Calculated properties

Crystal & Symmetry & Case & Functional & Result \\
\hline
rhombohedral barium bismuthate & - & silver replacing bismuth (Ag_Bi) (site 1 of 2), doped with 25% silver & r2SCAN & lattice constant a 6.068 Å; lattice constant c 14.84 Å; mean distance from the doped site to its 6 nearest neighbours 2.213 Å; change in volume per atom -4.833 % \\
SrLa₂Ag & P4mm, #99 & yttrium replacing strontium (Y_Sr), sublattice concentration 1/8 & r2SCAN & lattice constant a 3.812 Å; lattice constant c 9.519 Å; mean distance from the doped site to its 13 nearest neighbours 3.688 Å; change in volume per atom -1.823 % \\